Simulation summary

Calculations on AgCuO₂ (space group P2₁/c) with PBEsol+DMFT yield a max. long-lived d moment (PM state) of 0.092 μB, a largest instantaneous d-electron local moment of 0.802 μB and an effective mass enhancement of 1.113.
With PBEsol+DMFT, we obtain for Fe3Sn2 (space group R-3m) a max. long-lived d moment (PM state) of 1.490 μB, a largest instantaneous d-electron local moment of 2.170 μB and an effective mass enhancement of 3.641.
Calculations on Nb₂RuMo (space group P4/mmm) with PBEsol+DMFT yield a max. long-lived d moment (PM state) of 0.064 μB, a largest instantaneous d-electron local moment of 1.716 μB and an effective mass enhancement of 1.119.
Calculations on LiPtNiGa (space group F-43m) with PBEsol+DMFT yield a max. long-lived d moment (PM state) of 0.111 μB, a largest instantaneous d-electron local moment of 0.965 μB and an effective mass enhancement of 1.306.
Calculations on TlNiAlF₆ (space group P312) with PBEsol+DMFT yield a max. long-lived d moment (PM state) of 1.931 μB and a largest instantaneous d-electron local moment of 1.948 μB.
With PBEsol+DMFT, we obtain for Co2Pd2Pt (space group I4mm) a max. long-lived d moment (PM state) of 1.469 μB, a largest instantaneous d-electron local moment of 1.860 μB and an effective mass enhancement of 3.083.
With PBEsol+DMFT, we obtain for rocksalt CoO (space group Fm3̄m) ((110) in-plane biaxial strain of +0.8%) (remark: not the ground state) a max. long-lived d moment (PM state) of 2.858 μB and a largest instantaneous d-electron local moment of 2.882 μB.
Calculations on Mn₃Fe₂Co₂ (space group Fmmm) ([001] axis strained uniaxially by +2.4%) with PBEsol+DMFT yield a max. long-lived d moment (PM state) of 3.384 μB and a largest instantaneous d-electron local moment of 3.586 μB.
With PBEsol+DMFT, we obtain for Zr₄Ir₂Co (space group R3̄m) a max. long-lived d moment (PM state) of 0.766 μB, a largest instantaneous d-electron local moment of 1.582 μB and an effective mass enhancement of 1.614.
With PBEsol+DMFT, we obtain for MnFe₃Ga₄ (space group P4/mmm) a max. long-lived d moment (PM state) of 2.276 μB and a largest instantaneous d-electron local moment of 2.784 μB.
Calculations on TiAg (space group P4/mmm) with PBEsol+DMFT yield a max. long-lived d moment (PM state) of 0.412 μB, a largest instantaneous d-electron local moment of 1.731 μB and an effective mass enhancement of 1.360.
Calculations on MgBeMn₂Te₄ (space group Cm) (uniaxial ε_[010] = +4.5%, ε⊥ = 0) with PBEsol+DMFT yield a max. long-lived d moment (PM state) of 4.777 μB and a largest instantaneous d-electron local moment of 4.801 μB.
Calculations on ordered Pd₄Te₀.₅Se₀.₅ (space group C2) ((001) in-plane biaxial strain of +2%) with PBEsol+DMFT yield a max. long-lived d moment (PM state) of 0.041 μB, a largest instantaneous d-electron local moment of 0.705 μB and an effective mass enhancement of 1.082.
With PBEsol+DMFT, we obtain for BaRuSbO₆ (space group P312) a max. long-lived d moment (PM state) of 2.416 μB and a largest instantaneous d-electron local moment of 2.725 μB.
Calculations on VO₂ (space group Cmcm) (ε_biax = +2.25% in the (001) plane, all other strains zero) with PBEsol+DMFT yield a max. long-lived d moment (PM state) of 1.913 μB and a largest instantaneous d-electron local moment of 2.151 μB.
With PBEsol+DMFT, we obtain for CrCu₃ (space group I4/mmm) (remark: not the ground state) a max. long-lived d moment (PM state) of 4.082 μB and a largest instantaneous d-electron local moment of 4.202 μB.
With PBEsol+DMFT, we obtain for monoclinic AlNbO₄ (space group C2/m) a max. long-lived d moment (PM state) of 0.000 μB and a largest instantaneous d-electron local moment of 1.372 μB.
With PBEsol+DMFT, we obtain for La₂Co₃RuGe₄ (space group P4̄m2) a max. long-lived d moment (PM state) of 0.450 μB, a largest instantaneous d-electron local moment of 1.467 μB and an effective mass enhancement of 1.514.
With PBEsol+DMFT, we obtain for Mn₂SnSe₄ (space group I4̄2m) a max. long-lived d moment (PM state) of 4.708 μB and a largest instantaneous d-electron local moment of 4.739 μB.
With PBEsol+DMFT, we obtain for Mn3Co4Si (space group P4/mmm) a max. long-lived d moment (PM state) of 3.473 μB and a largest instantaneous d-electron local moment of 3.648 μB.
With PBEsol+DMFT, we obtain for KRuAlH₆ (space group P312) a max. long-lived d moment (PM state) of 0.000 μB and a largest instantaneous d-electron local moment of 1.220 μB.
Calculations on TiMoMgC (space group P6₃mc) with PBEsol+DMFT yield a max. long-lived d moment (PM state) of 0.108 μB, a largest instantaneous d-electron local moment of 1.758 μB and an effective mass enhancement of 1.111.
With PBEsol+DMFT, we obtain for TaRu (space group Cmcm) a max. long-lived d moment (PM state) of 0.000 μB, a largest instantaneous d-electron local moment of 1.488 μB and an effective mass enhancement of 1.055.
With PBEsol+DMFT, we obtain for Zr₂TiGa₃ (space group P4/mmm) a max. long-lived d moment (PM state) of 0.206 μB, a largest instantaneous d-electron local moment of 1.616 μB and an effective mass enhancement of 1.077.